Calculated properties

revPBE predicts that a two-dimensional crystal of PbSnO2 (-1.5% uniaxial strain along a shortest lattice vector) has an elastic strain energy of -0.007 meV per atom and an in-plane uniaxial stress (+ tensile, − compressive) of 0.007 N/m.

GGA-PBEsol gives a two-dimensional crystal of ScAsSe2Te (on the lattice of ScSbSe2Te) (remark: doubtful) an electron affinity of 4.66 eV.